single Co adatom on Ru(0001) with 0.25 ML Ta substituted into the top layer / r2SCAN+rVV10 (remark: not checked against measurements; the added element's arrangement is assumed) / lowest-barrier direction's hop activation energy: 0.554 eV
lone Ta ad-atom on Cu(110) / r2SCAN+rVV10 (remark: this method missed its lab check on barriers; the adatom is metastable, as it's lower once it enters or rearranges the surface) / lowest-barrier direction's hop activation energy: 0.123 eV / hopping diffusion barrier along the second easiest direction: 2.238 eV / adatom–substrate atom exchange barrier: 0.123 eV
a single Zn adatom on bare α-quartz SiO2(0001), closed by siloxane bridges / rev-vdW-DF2 (remark: the same calculation in r2SCAN+rVV10 missed its lab check on barriers) / lowest-barrier direction's hop activation energy: 0.015 eV / hopping diffusion barrier along the second easiest direction: 0.018 eV
single W adatom on Ag_1ML/W(110) (pseudomorphic) / PBEsol (remark: not checked against measurements; the clean slab's structure differs between functionals; the added element's arrangement is assumed) / lowest-barrier direction's hop activation energy: 0.403 eV / adatom–substrate atom exchange barrier: 0.728 eV
isolated Au_ad on Cl:Si(100)-(2×1) (one Si–Cl bond per dimer atom) / r2SCAN+rVV10 (remark: this method missed its lab check on barriers; it lies within the top layers, so is no ordinary adatom) / lowest-barrier direction's hop activation energy: 0.081 eV
isolated F adatom on clean β-Mo₂N(001) / r2SCAN+rVV10 (remark: this method missed its lab check on barriers; the slab's magnetism may be an artefact) / lowest-barrier direction's hop activation energy: 0.361 eV
a single Ag adatom on Pd(111) / RPBE (remark: the same calculation in r2SCAN+rVV10 missed its lab check on barriers; the slab's magnetism may be an artefact) / lowest-barrier direction's hop activation energy: 0.072 eV
single Cu adatom on Ta(110) with 0.25 ML Sn substituted into the top layer / RPBE (remark: not checked against measurements; the added element's arrangement is assumed) / lowest-barrier direction's hop activation energy: 0.704 eV / adatom–substrate atom exchange barrier: 1.031 eV
adsorbed W monomer on Mo(110) with a quarter monolayer of W alloyed into the top layer / PBEsol (remark: not checked against measurements; the added element's arrangement is assumed) / lowest-barrier direction's hop activation energy: 0.794 eV
Cu adatom on pseudomorphic 2 ML Pt/Ir(111) / RPBE (remark: not checked against measurements; the added element's arrangement is assumed) / lowest-barrier direction's hop activation energy: 0.135 eV
isolated Zn adatom on graphene / rev-vdW-DF2 (remark: the same calculation in r2SCAN+rVV10 missed its lab check on barriers) / lowest-barrier direction's hop activation energy: 0.005 eV
a single Pd adatom on bare TiN(100) / RPBE (remark: the same calculation in r2SCAN+rVV10 missed its lab check on barriers; the program warned about an electronic state) / lowest-barrier direction's hop activation energy: 0.171 eV
Mo adatom on pseudomorphic 2 ML Cu/Rh(111) / r2SCAN+rVV10 (remark: not checked against measurements; the adatom is metastable, as it's lower once it enters or rearranges the surface; the program warned about an electronic state; functionals disagree on its spin; the slab's magnetism may be an artefact; the added element's arrangement is assumed) / lowest-barrier direction's hop activation energy: 0.011 eV
single W adatom on clean MgO(100) / r2SCAN+rVV10 (remark: this method missed its lab check on barriers; assumes that the spin changes freely along the path) / lowest-barrier direction's hop activation energy: 0.739 eV
Al/Al(111), single adatom / PBEsol (remark: the same calculation in r2SCAN+rVV10 missed its lab check on barriers) / lowest-barrier direction's hop activation energy: 0.038 eV
isolated Cu_ad on Co(0001) with a 1/4 ML S adlayer / RPBE (remark: not checked against measurements; the added element's arrangement is assumed) / lowest-barrier direction's hop activation energy: 0.514 eV
single Mo atom adsorbed on monolayer MoS₂ / rev-vdW-DF2 (remark: the same calculation in r2SCAN+rVV10 missed its lab check on barriers; assumes that the spin changes freely along the path; functionals disagree on its spin) / lowest-barrier direction's hop activation energy: 0.613 eV
lone Ru ad-atom on Hf(0001) / r2SCAN+rVV10 (remark: this method missed its lab check on barriers; the program warned about an electronic state; the slab's magnetism may be an artefact) / lowest-barrier direction's hop activation energy: 0.244 eV
isolated Rh adatom on clean β-Si₃N₄(0001) / rev-vdW-DF2 (remark: the same calculation in r2SCAN+rVV10 missed its lab check on barriers; the surface is metastable, as it has a lower form) / lowest-barrier direction's hop activation energy: 2.172 eV
isolated Cu adatom on a 1T-HfS₂ monolayer / PBEsol (remark: the same calculation in r2SCAN+rVV10 missed its lab check on barriers) / lowest-barrier direction's hop activation energy: 0.615 eV